Simulation summary

## gaseous BBr3(thf), name: tribromo(tetrahydrofuran)boron
ωB97M-V//ωB97X-D3(BJ) results
B 2p share of the extra electron's orbital in the fragmented anion: 37 %
Br 4p share of the extra electron's orbital in the fragmented anion: 30 %
B 2s share of the extra electron's orbital in the fragmented anion: 17 %
share of the extra electron's orbital in the fragmented anion that lies outside the free atoms' occupied shells: 15 %
root-mean-square radius of the extra electron's orbital in the fragmented anion: 2.0 Å